First-principles data

amorphous GeSeS (atomic ratio Ge:Se:S = 11:60:29) by r²SCAN with HSE06's shift (remark: a learned potential made the glass; this method failed a lab check: Tauc gap, between like materials) → theoretical Tauc optical gap 1.77 eV
amorphous La₅.₈Te₂₈.₅O₆₅.₇ by r²SCAN with HSE06's shift (remark: a learned potential made the glass) → theoretical Tauc optical gap 3.57 eV, real part of the refractive index at 633 nm 2.116
amorphous Ta₁₆.₄Bi₁₂.₈Ti₃.₆O₆₇.₃ by r²SCAN with HSE06's shift (remark: a learned potential made the glass) → theoretical Tauc optical gap 4.04 eV, real part of the refractive index at 633 nm 2.280
amorphous Si67B19Al14 oxide by r²SCAN with HSE06's shift (remark: a learned potential made the glass) → theoretical Tauc optical gap 7.49 eV, real part of the refractive index at 633 nm 1.462
amorphous GeSbSeS (atomic ratio Ge:Sb:Se:S = 12:19:64:5) by r²SCAN with HSE06's shift (remark: a learned potential made the glass; this method failed a lab check: Tauc gap, between like materials) → theoretical Tauc optical gap 1.51 eV
amorphous Zn₁₈.₇Ge₉.₃W₇.₅Al₁.₉O₆₂.₆ by r²SCAN with HSE06's shift (remark: a learned potential made the glass) → theoretical Tauc optical gap 4.11 eV, real part of the refractive index at 633 nm 1.854
amorphous Y₁₅.₁Al₁₁.₃Si₁₁.₃O₆₂.₃ by r²SCAN with HSE06's shift (remark: a learned potential made the glass) → theoretical Tauc optical gap 6.19 eV, real part of the refractive index at 633 nm 1.763
amorphous B₂₇.₂Y₁₂.₈O₆₀ by r²SCAN with HSE06's shift (remark: a learned potential made the glass) → theoretical Tauc optical gap 6.69 eV, real part of the refractive index at 633 nm 1.701
amorphous Si₂₃.₆Sr₅.₈Ge₃.₆Mg₃.₃O₆₃.₆ by r²SCAN with HSE06's shift (remark: a learned potential made the glass) → theoretical Tauc optical gap 5.80 eV, real part of the refractive index at 633 nm 1.566
amorphous GeAsSbTe (atomic ratio Ge:As:Sb:Te = 20:30:18:32) by r²SCAN with HSE06's shift (remark: a learned potential made the glass; this method failed a lab check: Tauc gap, between like materials) → theoretical Tauc optical gap 0.465 eV
amorphous GeSiSbTe (atomic ratio Ge:Si:Sb:Te = 35:20:15:30) by r²SCAN with HSE06's shift (remark: a learned potential made the glass; this method failed a lab check: Tauc gap, between like materials) → theoretical Tauc optical gap 0.279 eV
amorphous SbSe (atomic ratio Sb:Se = 43:57) by r²SCAN with HSE06's shift (remark: a learned potential made the glass; this method failed a lab check: Tauc gap, between like materials) → theoretical Tauc optical gap 1.16 eV